Simulation summary

At the DD-r2SCAN level, the complex formed by a C dopant on a N site and the N vacancy (CN–VN) in orthorhombic Si2N2O (Cmc21, No. 36) (in its lowest form at each charge) (remark: the pair may not be bound; not checked against measurements) shows a lowest principal value of the elastic dipole (positive if it expands the crystal) (charge -2, Fermi level at the valence band top) of -9.7 eV, a middle principal value of the elastic dipole (positive if it expands the crystal) (charge -2, Fermi level at the valence band top) of 8.9 eV and a highest principal value of the elastic dipole (positive if it expands the crystal) (charge -2, Fermi level at the valence band top) of 26.7 eV. At the DD-RSH-CAM level, Ag on Pb's site in rock-salt PbSe (Fm-3m) shows a distance from the Ag atom to its nearest neighbour, Se (charge -1) of 2.87 Å and a displacement of the Ag atom from the lattice site (charge -1) of 0.26 Å. At the transition-state theory on r2SCAN+rVV10 level, the reaction O-Ga(NMe2)2* + H2O → O-Ga(NMe2)(OH)* + HNMe2 (co-reactant's ligand exchange; following O-H* + Ga(NMe2)3 → O-Ga(NMe2)2* + HNMe2; the grafted Ga is bonded to two O of the surface) on hydroxylated bixbyite In2O3(111) (3.4 bridging OH nm⁻²) (1.78 nm² cell) (remark: this method missed its lab check on barriers; a higher saddle may lie on the way; the barrier may be largely the molecule's release from another site) shows a log10 of the rate of crossing the barrier in s⁻¹ (from the gas at 1 Torr, per free site, 300 °C) of 0.1, a log10 of the rate of crossing the barrier in s⁻¹ (from the gas at 1 Torr, per free site, 400 °C) of 0.5, a log10 of the rate constant of crossing the barrier in s⁻¹ (from the adsorbed state, 100 °C) of -6.7, a log10 of the rate constant of crossing the barrier in s⁻¹ (from the adsorbed state, 200 °C) of -2.5, a log10 of the rate constant of crossing the barrier in s⁻¹ (from the adsorbed state, 300 °C) of 0.3 and a log10 of the rate constant of crossing the barrier in s⁻¹ (from the adsorbed state, 400 °C) of 2.2. According to optB88-vdW//rev-vdW-DF2, NO adsorbed on the Mo(110) surface with 2.3 preadsorbed EtCp ligands per nm² (1.75 nm² cell) (remark: the same calculation in rev-vdW-DF2 missed its lab check on clean surfaces; the clean surface's cell may differ in width) has a change in adsorption energy from the clean surface (positive if weaker) of 0.06 eV. According to RPBE//rev-vdW-DF2, the reaction H2O* → OH* + H* on Al/Cu-terminated θ-CuAl2(101) (remark: not checked against measurements) has a reaction energy (each species adsorbed separately) of -0.80 eV. According to LAK with a full core hole on r2SCAN geometries, an O atom (of a hydroxyl; neighbours In at 2.17 Å (which has 6 O), In at 2.25 Å (6 O), In at 2.25 Å (5 O); H at 0.987 Å; 0.99 Å from the defect) at interstitial H (charge +1; as a hydroxyl; nearest metals In at 2.6 Å, In at 2.7 Å, In at 2.7 Å, In at 2.8 Å and In at 2.8 Å) in amorphous In-Zn-O with In:Zn = 5:1 (1 eV broadening, energy scale calibrated to ZnO's measured peak) (remark: such values missed their lab check; a learned potential made the glass) has an onset of the O K-edge absorption (where the cross-section reaches 0.25 Mb) of 533.85 eV, a centroid of the O K-edge absorption (over 528 to 548 eV) of 539.25 eV, a peak energy of the O K-edge absorption (1st of 2 peaks) of 537.2 eV and a peak energy of the O K-edge absorption (2nd of 2 peaks) of 538.7 eV. According to rev-vdW-DF2, the reaction Ni(CH2CHCH2)Cp(g) + 13 AlH(CH3)2(g) → NiAl3(s) + Al(CH2CHCH2)(CH3)2(g) + AlCp(g) + 8 Al(CH3)3(g) + 13/2 H2(g) (remark: this method missed its lab check, putting depositions too far uphill) has an electronic reaction energy of -7.35 eV, a reaction free energy with each gas at 1 bar (200 °C) of -7.26 eV, a reaction free energy with each gas at 1 bar (300 °C) of -7.30 eV and a reaction free energy with each gas at 1 bar (400 °C) of -7.34 eV. According to HSE06 on r2SCAN+rVV10 geometries, monoclinic (P21/c) HfO2 with Ce on 12.5% of the cation sites (clamped to the polar phase's (111) plane at 0% biaxial strain, in its own lowest orientation, one quasi-random Hf28Ce4O64 cell) (remark: not checked against measurements; the monoclinic phase is strongly distorted) has a theoretical band gap (counting any defect levels) of 3.98 eV. According to rev-vdW-DF2, the band of the antisymmetric deformation of CH3 bonded to N (mixed with the umbrella of CH3 bonded to N; the 3rd highest in wavenumber of 3 such; one mode per cell) at the reacting site after the step SiMe3(NMe2) → SiMe3* + NMe2* on ruthenium(0001) carrying a quarter monolayer of oxygen in hcp hollows, (2×2) (1.0 nm² cell) (remark: not checked against measurements; the product may have lower forms) has an infrared intensity (per cell, field normal to the surface) of 0.3 km/mol. According to LC-ωPBE-D3(BJ)/SMD//B3LYP-D4, the cluster-model (Si10, H-capped, (111)-like) corner Si(OH)-Si bond under oxidation by H2O2 with NH3 in aqueous solution (3 further explicit waters, etchant at 1 mol/L, its parts already together, multistep oxidation) (remark: this method missed its lab check) has a Gibbs energy of the reactant complex relative to the separated reactants (25 °C) of 14.1 kJ/mol, a Gibbs energy of the first transition state relative to the separated reactants (Si-O forms, 25 °C) of 47.9 kJ/mol, a Gibbs energy of the first intermediate relative to the separated reactants (adduct, 25 °C) of 47.3 kJ/mol, a Gibbs energy of the second intermediate relative to the separated reactants (with the bond broken and a new group on the center, 25 °C) of 76.9 kJ/mol and a Gibbs energy of the product complex relative to the separated reactants (25 °C) of -478.3 kJ/mol. According to harmonic transition-state theory on optB88-vdW//rev-vdW-DF2, the reaction CoH(PF3)4* → CoH(PF3)3* + PF3* on Co/Si-terminated CoSi(100) precovered with 2.6 N(CH3)2 per nm² (1.56 nm² cell) (remark: the same calculation in rev-vdW-DF2 missed its lab check on clean surfaces' barriers; only an estimate, as no saddle converged; may be too fast, as any rise to the separated fragments isn't counted) has a log10 of the reaction probability per collision from the gas (300 °C, if the layer doesn't block it) of -6.6. According to optB88-vdW//rev-vdW-DF2, BH2OC(CF3)(CHC(CF3)(O))* → BHOC(CF3)(CHC(CF3)(O))* + H* on Cu(111) (remark: the same calculation in rev-vdW-DF2 missed its lab check; a lower, chelated state may have been missed) has an activation barrier from the adsorbed reactant of 0.53 eV. At the ωB97M-V with measured sublimation enthalpies level, the reaction Ir(hfac)(CO)2(g) + 4 CH3CH(CH3)OH(g) → Ir(s) + 4 CH3C(CH3)O(g) + 3/2 C2H2(g) + 4 CO(g) + 6 HF(g) (hfac: hexafluoroacetylacetonate) (remark: this method missed its lab check) shows a reaction enthalpy at 298 K of 4.32 eV. At the r2SCAN+rVV10//rev-vdW-DF2 level, the decomposition of TiF2* to TiF* + F* over aluminum-terminated Al3Ti(110) with preadsorbed carbon (10.7 atoms/nm²) (1.4 nm² cell) (remark: the same calculation in rev-vdW-DF2 missed its lab check on clean surfaces' barriers; the layer has a lower arrangement that the search missed; the saddle has no imaginary mode on a rigid slab; the surface itself rearranges; counts from the reactant's rearranged layer; the top may be too high, as its layer is in a higher form than the reactant's; may include a further rebuilding of the surface; the saddle is mainly another motion than the bond's breaking) shows an energy of the transition state less that on the clean surface, both relative to the gas of -2.85 eV. According to optB88-vdW//rev-vdW-DF2, Co(acac)2(ads) + O(ads) → Co(acac)(ads) + CH3C(O)2CHC(CH3)O(ads) on Co(0001) (acac: acetylacetonate) (remark: this method puts whole depositions too far uphill) has a reaction energy (each species adsorbed separately) of 1.14 eV. At the r2SCAN+rVV10 level, an antipolar o-ZrO2 (010) film (Pbca, freestanding, 6 cation layers thick) (indexed on a 10.1 × 5.3 × 5.1 Å cell, bare) (remark: not checked against measurements; it may have no barrier to the lower form; only metastable) shows a surface energy (mean of both faces) of 1.98 J/m², an energy relative to the bulk monoclinic (P21/c) phase of 547.0 meV per cation, an energy above the lowest structure found for this film of 13 meV per cation and a magnitude of the difference between its faces' vacuum levels of 0.00 eV. According to LC-ωPBE-D3(BJ)/SMD//B3LYP-D4, the aqueous cleavage of the Si-O bond of Si(OH)F2-OSiH3 (a cluster model of SiO2) by H3PO4 (2 further explicit waters, etchant at 1 mol/L, associative path) (remark: this method missed its lab check) has a Gibbs energy of the reactant complex relative to the separated reactants (25 °C) of 5.6 kJ/mol, a Gibbs energy of the first transition state relative to the separated reactants (Si-O forms, 25 °C) of 23.5 kJ/mol, a Gibbs energy of the first intermediate relative to the separated reactants (adduct, 25 °C) of 11.5 kJ/mol, a Gibbs energy of the second intermediate relative to the separated reactants (adduct, 25 °C) of 43.0 kJ/mol and a Gibbs energy of the product complex relative to the separated reactants (25 °C) of 31.0 kJ/mol. At the HSE06-D3(BJ) on r2SCAN+rVV10 geometries level, one N atom on free-standing graphene with a Stone-Thrower-Wales defect (at its deepest site) (remark: bonds of the sheet break open; new bonds form within the sheet) shows a net spin moment of 1 μB. At the DFT-r2SCAN level, substitutional Pd on the W site in amorphous Ru46W28N26 (mean over sites) (remark: not checked against measurements; a learned potential made the glass; only 2 sites gave a value; sites were chosen for an easy hop of the host's atom) shows a binding energy to a neighbouring W vacancy (positive if they attract) of -0.11 eV. At the rev-vdW-DF2 with HSE06 band edges level, Ta on Bi's site in rhombohedral Bi2Te3 (R-3m) (with the pure elements as reservoirs) (remark: not checked against measurements) shows a formation energy with Fermi level in mid gap of 0.78 eV and a most stable charge with Fermi level in mid gap of 2 e. At the DFT-HSE06 level, a Si dangling bond (backed by three Si, a centre of the Pb family) with N in place of the Si near the interface of (001) silicon with a Si2N2O overlayer (0.9 Å into the Si from interface 1) (remark: one site in one model; not checked against measurements) shows a passivation reaction energy (negative if exothermic) exchanging atoms with N2 molecules and Si (Fermi level at mid-gap of Si) of 0.59 eV. At the PBE0-D3(BJ)/SMD//B3LYP-D4 level, the aqueous cleavage of the Al-O bond of [AlF2(H2O)3-OH2]⁺ by water (3 further explicit waters, in pure water, water exchange) (remark: this method missed its lab check) shows a Gibbs energy of the reactant complex relative to the separated reactants (25 °C) of -17.1 kJ/mol. At the PW6B95-D3(BJ)//ωB97X-D3(BJ) level, the product complex of the gas-phase abstraction Cu(Me-amd) + O → Cu(CH3NC(CH3)NCH2) + OH (triplet; Me-amd: N,N'-dimethylacetamidinate) (remark: not checked against measurements) shows an enthalpy at 298 K relative to the separated reactants of -362.7 kJ/mol. According to r2SCAN+rVV10, polar orthorhombic (Pca21) HfO2 with La on 6.25% of the cation sites and compensating vacancies on 1.56% of the O sites ((111) film at +1% biaxial strain, one quasi-random Hf30La2O63 cell, uniform polarization reversal with oxygen crossing the cation planes, through Pbcm) has a volume per cation site (at the transition state) of 33.62 Å³ and a theoretical band gap (at the transition state) of 4.01 eV. At the DFT-r2SCAN level, interstitial H near the interfaces of the Si(110)/SiO2/HfO2 stack (0.6 Å into the Si from interface 1, the upper (110) face of Si against SiO2, bonded to 1 Si at charge +1, bonded to 1 Si at charge -1) (remark: one site in one model; shallow levels aren't counted; its depth differs with its charge) shows a stable charge with the Fermi level at the VBM of Si of 1 e and a stable charge with the Fermi level at the CBM of Si of -1 e. According to HSE06 ΔSCF on r2SCAN geometries, the metal atom (of those within 4 Å) whose 1s level changes most at interstitial H (charge +1) in amorphous oxide with a metal composition of In:Ga:Zn = 2:1:2 (remark: not checked against measurements; a learned potential made the glass; some sites include a lasting rearrangement of the glass) has a scatter (1σ) of the core-level In 3d binding-energy shift (over 12 sites where that is In) of 0.26 eV. According to DFT-r2SCAN, an O atom (bonded to 2 In and 2 Zn; 3.72 Å from the defect) at interstitial H (charge -1; as a hydroxyl; nearest metals Zn at 2.2 Å, Zn at 2.4 Å, Ga at 2.4 Å, Zn at 2.7 Å and Zn at 2.8 Å) in amorphous oxide with a metal composition of In:Ga:Zn = 1:3:6 (remark: not checked against measurements; a learned potential made the glass; metals trap two of the electrons, and in HSE06 such forms are almost never as stable as charge +1; includes a lasting rearrangement of the glass; without the cell's charged background, about 0.2 eV higher per unit of positive charge; with the core hole its sign may differ) has an initial-state O 1s binding-energy shift (relative to its element's mean in the defect-free film) of 0.11 eV and an initial-state O 1s binding-energy shift (relative to the same atom without the defect) of 0.03 eV. According to r2SCAN ΔSCF on r2SCAN+rVV10 geometries, an N atom (in C12H29N3Ta; bonded to 2 C and Ta, and to Ti of the surface) of the adsorbed product of the step Ta(NtBu)(NEt2)3 → Ta(NtBu)(NEt2)2* + NEt2* on bare TiN(100) (coverage 0.86 per nm²) (remark: its lab check passed, but had no case like this; the product may have lower forms) has an initial-state part of the N 1s shift (relative to the substrate's own line) of 1.03 eV. According to HSE06 at r2SCAN's lattice, the complex formed by a Si dopant on a Hf site and the O self-interstitial (Si_Hf–O_i) in orthorhombic HfO2 (Pca21, No. 29) (charge -2, at a 3-fold site of O, C1 symmetry, local vibrational mode: the 3rd highest of 3 found about its light atoms) (remark: its lab check passed, but had no case like this; may lie within the host's longitudinal optical band) has a harmonic wavenumber of 834 cm-1. According to r2SCAN+rVV10//rev-vdW-DF2, the reaction NiO(tmeda)* → Ni(tmeda)* + O* on Ni(111) (tmeda: tetramethylethylenediamine) (remark: this method puts whole depositions too far uphill) has a reaction energy (each species adsorbed separately) of 0.10 eV. According to r2SCAN ΔSCF on r2SCAN+rVV10 geometries, a C atom (bonded to H, N and 2 C; one of 2 alike) of intact adsorbed SiH3(NiPr2) on pristine β-Si3N4(0001) (coverage 0.67 per nm²) (remark: its lab check passed, but had no case like this; the surface is metastable, as it has a lower form; at best metastable, as a reacted form is lower) has a core-level C 1s binding energy (from the vacuum level of the adsorbate-free surface, calibrated to one measured line) of 292.23 eV. According to rev-vdW-DF2, the band of the rock of CH3 bonded to Si (mixed with the antisymmetric Si-C stretch of CH3 bonded to Si; the 2nd highest in wavenumber of 3 such; 2 modes per cell) at the reacting site before the step O-SiMe3* + SiH2(NEt2)2 → O-SiH2(NEt2)* + SiMe3(NEt2) (earlier: SiMe3(NMe2) binds at O-H and loses NMe2 as HNMe2) on low-cristobalite SiO2(101) (single-silanol coverage: 4.9 nm⁻²) (1.6 nm² cell) (remark: not checked against measurements) has an infrared intensity (per cell, field normal to the surface) of 0.2 km/mol.